Simulation summary

r2SCAN run on Cu2GaBS4 in I-42m finished: net moment = 0.00 μB/atom
PBEsol run on La2O5Sr2 in Cmce finished: net moment = 0.00 μB/atom
r2SCAN+rVV10 run on GeSb2Se4 in R3m finished: net moment = 0.00 μB/atom
r2SCAN run on Cu2Er2Pb in Cmmm (remark: 4f moments left out) finished: net moment = 0.00 μB/atom
r2SCAN+rVV10 run on BiTb5Te5 in C2/m (remark: 4f moments left out) finished: net moment = 0.00 μB/atom
optB86b-vdW run on moncheite (PtTe2) finished: net moment = 0.00 μB/atom
r2SCAN+rVV10 run on Ac3Mg2Zn9 in Immm finished: net moment = 0.00 μB/atom
r2SCAN run on MgV4W5 in P4/mmm (remark: the magnetic order is undecided) finished: net moment = 0.11 μB/atom
r2SCAN run on BaP2Rh5 in Immm finished: net moment = 0.00 μB/atom
r2SCAN run on MgPd2Y2 in P4/mbm finished: net moment = 0.00 μB/atom
r2SCAN run on Ba2AuCd5 in Amm2 finished: net moment = 0.00 μB/atom
r2SCAN run on Cu2CdSnSe3S in Cm finished: net moment = 0.00 μB/atom
r2SCAN+rVV10 run on Ge2In2Mg in P4/mbm finished: net moment = 0.00 μB/atom
r2SCAN+rVV10 run on HgSSn in Cmme finished: net moment = 0.00 μB/atom
r2SCAN+U run on As2HLiO8V in Pc finished: net moment = 0.08 μB/atom
r2SCAN run on Hg3Y in P63/mmc finished: net moment = 0.00 μB/atom
r2SCAN run on CsCl-type AlRh finished: net moment = 0.00 μB/atom
r2SCAN run on HgNi2Tb6 in Immm (remark: 4f moments left out) finished: net moment = 0.00 μB/atom
HSE06 run on CuRbTe3 in P-1 finished: net moment = 0.00 μB/atom
r2SCAN+rVV10 run on O8Se2Si in C2/c finished: net moment = 0.00 μB/atom
r2SCANh run on AgHoS2 in P43212 (remark: 4f moments left out) finished: net moment = 0.00 μB/atom
r2SCAN+U+rVV10 run on Gd2MoO6 in C2/c (remark: the magnetic order is undecided) finished: net moment = 0.00 μB/atom
r2SCAN run on CaMgO2 in Pmmn finished: net moment = 0.00 μB/atom
r2SCAN run on Au9LaZn3 in C2/m finished: net moment = 0.00 μB/atom